{"compound": "TlLuS2", "space_group": "R-3m", "method": "r2SCAN", "high-frequency dielectric constant": 6.72, "frequency of the lowest Γ-point optical mode [cm-1]": 41, "max. Gamma-point phonon frequency (incl. LO/TO splitting) [cm-1]": 289}
{"compound": "BaSrNCl", "space_group": "R3m", "method": "r2SCAN", "high-frequency dielectric constant": 4.63}
{"compound": "CsKCl2F2", "space_group": "I4mm, #107", "method": "r2SCAN", "high-frequency dielectric constant": 2.50, "frequency of the lowest Γ-point optical mode [cm-1]": 45, "max. Gamma-point phonon frequency (incl. LO/TO splitting) [cm-1]": 443, "wavenumber of the lowest infrared-active vibration [cm-1]": 74, "static birefringence Δn(0)": 0.70}
{"compound": "Sr2NF (strontium nitride fluoride)", "space_group": "R-3m, #166", "method": "r2SCAN", "high-frequency dielectric constant": 4.29}
{"compound": "Lu3GaZr2F20", "space_group": "Pmn21", "method": "r2SCAN", "high-frequency dielectric constant": 2.07, "frequency of the lowest Γ-point optical mode [cm-1]": 25, "max. Gamma-point phonon frequency (incl. LO/TO splitting) [cm-1]": 637}
{"compound": "KLaO2", "space_group": "R-3m, #166", "method": "r2SCAN", "high-frequency dielectric constant": 3.47, "frequency of the lowest Γ-point optical mode [cm-1]": 90, "max. Gamma-point phonon frequency (incl. LO/TO splitting) [cm-1]": 490, "wavenumber of the lowest infrared-active vibration [cm-1]": 174, "static birefringence Δn(0)": 1.58}
{"compound": "Ho2MgTiO6", "space_group": "P2_1/m, #11", "method": "PBEsol", "high-frequency dielectric constant": 4.96, "frequency of the lowest Γ-point optical mode [cm-1]": 85, "max. Gamma-point phonon frequency (incl. LO/TO splitting) [cm-1]": 712, "mean polar phonon frequency [cm-1]": 170}
{"compound": "AsTeI", "space_group": "C2/m, #12", "method": "r2SCAN", "high-frequency dielectric constant": 12.67}
{"compound": "Zr5Ti9S28", "space_group": "P2/m, #10", "method": "r2SCAN", "high-frequency dielectric constant": 12.12}
{"compound": "NaSc(CN2)2", "space_group": "P2/m, #10", "method": "r2SCAN", "high-frequency dielectric constant": 4.20}
{"compound": "Tl2Sr2O3", "space_group": "R-3m", "method": "r2SCAN", "high-frequency dielectric constant": 5.42, "frequency of the lowest Γ-point optical mode [cm-1]": 29, "max. Gamma-point phonon frequency (incl. LO/TO splitting) [cm-1]": 464}
{"compound": "half-Heusler ThRhSb", "method": "r2SCAN", "high-frequency dielectric constant": 17.99, "frequency of the lowest Γ-point optical mode [cm-1]": 116, "max. Gamma-point phonon frequency (incl. LO/TO splitting) [cm-1]": 158}
{"compound": "LiPO3 (lithium metaphosphate)", "space_group": "Cc, #9", "method": "r2SCAN", "high-frequency dielectric constant": 2.12}
{"compound": "TlBiTi2O6", "space_group": "P4/mmm, #123", "method": "r2SCAN", "high-frequency dielectric constant": 5.00}
{"compound": "CsLiZrTe3", "space_group": "Cmcm, #63", "method": "r2SCAN", "high-frequency dielectric constant": 9.28, "lowest optical phonon frequency [cm-1]": 11, "max. Gamma-point phonon frequency (incl. LO/TO splitting) [cm-1]": 381, "refractive index for light polarised along the slowest principal axis": 3.51, "largest principal Born effective charge of Zr [e]": 9.24}
{"compound": "Ba2CaF6", "space_group": "Immm, #71", "method": "r2SCAN", "high-frequency dielectric constant": 2.27, "lowest optical phonon frequency [cm-1]": 84, "highest vibrational frequency [cm-1]": 395}